## bismuth magnesium plutonium oxide BiMgPuO₆ (space group P3̄1c)
hybrid DFT (HSE06) results
theoretical minimum direct band gap: 2.15 eV

## titanium niobium silicide Ti₃Nb₂Si₄ (space group P2₁/c)
DFT (r2SCAN) results
mean atoms-in-molecules (AIM) charge on Ti: 1.20 e
mean atoms-in-molecules (AIM) charge on Nb: 0.94 e
mean atoms-in-molecules (AIM) charge on Si: -1.37 e

## thorium tantalum oxide ThTa₂O₇ (space group C2/m)
r2SCAN shifted to the HSE06 gap results
lowest photon energy with direct absorption coefficient α_dir ≥ 1 μm⁻¹: 4.91 eV
theoretical optical absorption onset relative to Eg: 0.64 eV
lowest photon energy with direct absorption coefficient α_dir ≥ 10 μm⁻¹: 5.31 eV
direct contribution to the absorption coefficient at 589 nm: 0.00 per μm
limiting efficiency of a 0.5-micrometre-thick solar cell based on the direct absorption spectrum: 0.0 %

## Ti4CrGa3 (space group I4/mmm)
DFT (r2SCAN) results
plasma frequency: 2.55 eV
rms Fermi velocity ⟨v_F²⟩^(1/2): 2.47 ×10⁵ m/s
resistivity–mean free path product (ρλ): 19.6 ×10⁻¹⁶ Ω m²
ħω_p,min: 2.35 eV
largest principal plasma frequency: 2.65 eV
resistivity scaling figure of merit ρλ for the best axis: 18.2 ×10⁻¹⁶ Ω m²

## strontium zinc fluoride SrZn₂F₆ (space group C2/m)
DFT (r2SCAN) results
energy separation ΔE to the next valence band: 0.00 eV

## Sr3Pd2Si4 (space group C2/m)
DFT (r2SCAN) results
volume-normalised absorption cross-section of a small spherical particle in water over 400–700 nm: 20 μm²/μm³
volume-normalised absorption cross-section of a small spherical particle in water over 700–1350 nm: 6.3 μm²/μm³

## ordered Na₀.₅Li₀.₅SnS₂ (space group Fmm2)
DFT (r2SCAN) results
real part of the relative permittivity at 633 nm: 2.9
imaginary permittivity ε″ at 633 nm: 1.7

## neodymium iron oxide NdFeO₃ (space group Pnma)
r2SCAN+U results
stiffness matrix element C44: 95.4 GPa
stiffness matrix element C55: 81.0 GPa
stiffness matrix element C66: 111 GPa

## barium lanthanum germanide BaLaGe (space group Cmcm)
DFT (r2SCAN) results
enthalpy of formation: -0.63 eV per atom

## CsMo(SO₄)₂ (space group P3̄)
r2SCAN+U results
dE_g/dP: 13.9 meV/GPa
theoretical V(dE_g/dV): -0.37 eV
theoretical change in the smallest direct energy gap per unit volumetric strain: -1.40 eV
log-log slope of magnetic moment versus volume: 0.00
hydrostatic bulk modulus: 26.5 GPa

## Ca-Pt-In compound Ca₂PtIn₆ (space group P3̄m1)
DFT (r2SCAN) results
5d orbital population per Pt atom (occupied states): 9.1
Pt 5d-band center vs. EF (occupied states): -3.28 eV
5s orbital population per In atom (occupied states): 1.2
In 5s-band center vs. EF (occupied states): -5.53 eV
5p orbital population per In atom (occupied states): 2.3
In 5p-band center vs. EF (occupied states): -2.99 eV

## La₂Ir₄GeSb₃ (space group P4̄m2)
DFT (r2SCAN) results
compression modulus: 148 GPa

## Cu4Mg2V6O21 (space group P1)
r2SCAN+U results
enthalpy of formation: -2.09 eV per atom

## molybdenum phosphide Mo₅P₄ (space group I4/m)
DFT (r2SCAN) results
λ at the reflectance dip: 460 nm
reflectivity at the dip wavelength: 48 %

## ordered CaIn₀.₇₅Al₀.₂₅ (space group P4/mmm)
DFT (r2SCAN) results
modulus of rigidity: 23.0 GPa
Young's modulus: 57.4 GPa
transverse contraction ratio: 0.25
volumetric mass density: 3.99 g/cm^3
hydrostatic bulk modulus: 38.2 GPa
universal elastic anisotropy (AU): 3.6

## lanthanum palladium oxide LaPd₃O₄ (space group Pm3̄n)
DFT (r2SCAN) results
2p orbital population per O atom (occupied states): 4.8
O 2p-band center vs. EF (occupied states): -5.27 eV

## filled skutterudite NdOs₄As₁₂
DFT (r2SCAN) results
modulus of rigidity: 88.6 GPa
Young's modulus: 221 GPa
transverse contraction ratio: 0.25
volumetric mass density: 9.53 g/cm^3
hydrostatic bulk modulus: 145 GPa
universal elastic anisotropy (AU): 0.07

## silver lead manganese bromide Ag₂PbMnBr₈ (space group P2/m)
r2SCAN+U+rVV10 results
theoretical band gap including spin-orbit coupling: 0.00 eV

## V4FeRu3 (space group Pmmm)
DFT (r2SCAN) results
unscreened free-electron (Drude) plasma energy: 4.69 eV
smallest principal Drude plasma energy ħω_p: 4.02 eV
energy of the lowest plasmon mode: 10.93 eV
solar absorptivity of the opaque material: 38 %
luminous transmittance T_lum for a 10 nm thin film: 13 %
width of the hyperbolic region: 0.00 eV

## Ni2NbAl (space group Fm-3m)
DFT (r2SCAN) results
L*: 74
CIELAB a*: 1
colour coordinate b*: -3
chroma in the CIE L*a*b* colour space: 3

## SrCuScTe2Se (space group Cmcm)
r2SCAN+rVV10 results
electron band mass: 0.57 m₀

## SnAs₄S₇ (space group P2₁/m)
r2SCAN+rVV10 results
theoretical minimum direct band gap with spin-orbit coupling: 0.42 eV

## YAg2O4 (space group C2/c)
DFT (r2SCAN) results
ΔE_hull: 0.0 meV per atom
E_coh per atom: 4.54 eV per atom
volumetric mass density: 6.96 g/cm^3

## Cs3Pb2P7O21 (space group P-1)
hybrid DFT (HSE06) results
theoretical minimum direct band gap: 6.43 eV
theoretical band gap including spin-orbit coupling: 5.68 eV
theoretical minimum direct band gap with spin-orbit coupling: 5.68 eV